{"formula": "amorphous TiO₂ surface bearing 4.1 OH groups per nm²", "case": "reaction [C5H5N]H* + Ru(EtCp)2 → [C5H5N]Ru(EtCp)* + EtCpH (Ru(EtCp)2 = bis(ethylcyclopentadienyl)ruthenium) at a full inhibitor layer of pyridine (bound by pyridine + H* → C5H6N*; 1.4 per nm²), surface cell area 1.46 nm², p = 10 Pa", "xc": "transition-state theory on rev-vdW-DF2//r²SCAN+rVV10", "remark": "not checked against measurements; one patch of a glass that a learned potential made; the reference layer relaxed to a lower form; with estimated vibrations", "log10(k/s⁻¹) from the adsorbed state at 250 °C": -11.5}
{"formula": "low-density amorphous InGaZnO₄ (4.75 g/cm³)", "case": "Zn atom (bonded to 3 O; 3.50 Å from the defect) at an O vacancy (charge 0; the missing O was bonded to 1 In and 2 Ga; nearest metals Ga at 1.5 Å, In at 1.9 Å, Ga at 2.7 Å, Zn at 3.2 Å and Zn at 3.3 Å)", "xc": "DFT-r2SCAN", "remark": "such values missed their lab check; a learned potential made the glass", "zinc-67 quadrupolar coupling C_Q [MHz]": 53.0, "electric-field-gradient (EFG) asymmetry η": 0.34}
{"formula": "dipolar dissociation (DD) channel e⁻ + P(NCO)₃ → [NCO]⁻ + [P(NCO)₂]⁺ + e⁻ (gas phase)", "xc": "B2GP-PLYP-D3(BJ)//ωB97X-D3(BJ)", "remark": "not checked against measurements", "thermodynamic threshold (T = 0 K) [eV]": 7.89}
{"formula": "wurtzite GaN with Ca on 8.33% of the cation sites and Zr on 8.33% of the cation sites", "case": "(0001) film at 0% biaxial strain, one quasi-random Ga40Ca4Zr4N48 cell", "xc": "DFT (LDA)", "remark": "not checked against measurements", "basal-plane static dielectric constant at fixed strain": 10.84, "εzz (static, z ∥ c) at constant strain": 12.94}